formula & space group & system & theory & remark & result \\
\hline
ZrTiPd & P4/nmm, #129 & +1.6% equibiaxial strain in (001), other strain components zero & PBEsol+SOC & - & mean density of states in a window of roughly ±0.2 eV centred on EF 0.870 states/eV per atom \\
δ′-NbN & P63/mmc & -1.6% uniaxial strain along [0001] & SevenNet-l3i5 (machine-learned potential) & - & E_strain 3.140 meV atom⁻¹; stress along the uniaxial loading direction (positive for tension) -5.383 GPa \\
NbPt2 & Immm, #71 & +1.5% [100]/[001] shear strain & HSE06 & - & calculated Eg 0.00 eV \\
Sc4Au3In & R-3m, #166 & - & SOGGA & - & heat of formation -0.72 eV/atom \\
Cd6HfO8 & Fm-3m, #225 & - & AM05 & - & atomic volume 13.9 Å3/atom \\
MgYAuAg & F-43m, #216 & - & LDA & - & calculated Eg 0.00 eV \\
Hg2AsI2 & P-1, #2 & - & rVV10 & - & directionally averaged hole effective mass (harmonic mean) 0.650 m_0; G_Hill 7.99 GPa; Young's modulus (Voigt–Reuss–Hill average) 21.03 GPa; νH 0.317; longitudinal sound velocity vl (polycrystalline) 2.053 km s⁻¹ \\
Cu2ZnIn2Se5 & Cm & - & r²SCAN & without LO-TO splitting & highest optical phonon frequency at Γ 232 cm^-1 \\
Na3SbS4 & P-43m, #215 & - & r²SCAN & - & theoretical density 2.313 g/cm³; average nearest-neighbor distance 2.503 Å; cell length a 6.118 Å; average nearest-neighbor distance at the 4-coordinate Na site 2.765 Å \\
CuAl2Se4 & I-42m, #121 & - & PBEsol & - & bulk modulus K 42 GPa \\
ordered Mg0.5Hg0.5S & R-3m, #166 & - & PBEsol & without LO-TO splitting & highest optical phonon frequency at Γ 381 cm^-1 \\
CuInSn & P4/nmm, #129 & - & PBEsol & without LO-TO splitting & highest optical phonon frequency at Γ 169 cm^-1 \\
MgRhZn & I4mm, #107 & - & r²SCAN & - & ab-plane electron-phonon resistivity at 300 K 12.04 μΩ·cm; c-axis ρe-ph at 300 K 7.495 μΩ·cm; e-ph coupling constant 0.234; electronic MFP λe (T = 300 K) 14.75 nm \\
AuAgCl6 & P312, #149 & - & LDA & - & lowest optical-branch frequency at the BZ center (negative for an imaginary mode) 61.20 cm^-1 \\
In2Ga2Sb3As & P3m1 & -3% biaxial strain in the (0001) plane & r²SCAN & - & mean density of states in a window of roughly ±0.2 eV centred on EF 0.060 states/eV per atom; E_strain 19.23 meV atom⁻¹; mean in-plane stress (negative in compression) -3.537 GPa \\
ordered Sn0.4Si0.1Ge0.5 & Imm2, #44 & -3% isotropic strain within the (010) plane & MACE-MPA-0 (machine-learned potential) & - & E_strain 13.29 meV atom⁻¹; mean in-plane stress (negative in compression) -2.613 GPa \\
hcp Ir & P63/mmc, #194 & +1.2% isotropic strain within the (11-20) plane & r2SCAN+SOC & - & mean density of states in a window of roughly ±0.2 eV centred on EF 1.168 states/eV per atom; average Fermi velocity 4.949 10⁵ m/s \\
AgCuCdSiTe4 & I-4, #82 & +1% isotropic strain within the (110) plane & PBEsol & - & lowest optical-branch frequency at the BZ center (negative for an imaginary mode) 33.96 cm^-1 \\
SrCaO2 & P4/mmm & 3 + 3 superlattice & PET-MAD-S 1.6 (machine-learned potential) & - & atomic volume 15.6 Å3/atom \\
Nb2MoO8 & Cm & - & r²SCAN & - & conduction-band effective mass 1.23 m_0 \\
AlTe & R-3m, #166 & - & rMS-RPBEl & - & calculated direct band gap 2.021 eV \\
TiRuAl & P-62m, #189 & - & LDA & - & atomic volume 14.5 Å3/atom \\
LiCuAl2SeTe3 & P1, #1 & - & PET-MAD-S 1.6 (machine-learned potential) & - & heat of formation -0.73 eV/atom \\
WNi & P4/mmm, #123 & at the lattice parameters of WIr & PBEsol & - & magnetization M 0.00 μB per atom \\